* BaCrF6 [Fm-3m, No. 225]: SCAN+rVV10 average DOS within approximately ±0.2 eV of the Fermi level 1.002 states/eV per atom, spin polarization P close to the Fermi level 100 %, largest local spin magnetic moment μ_spin 1.980 Bohr magnetons
* Ti3Si5Ge [C2, No. 5]: HSE average DOS within approximately ±0.2 eV of the Fermi level 0.324 states/eV per atom
* YPd4Cu2Si [R-3m, No. 166]: HSE average DOS within approximately ±0.2 eV of the Fermi level 0.366 states/eV per atom
* Ba2PtPdGe4 [Amm2, No. 38]: MS-B86bl average DOS within approximately ±0.2 eV of the Fermi level 0.349 states/eV per atom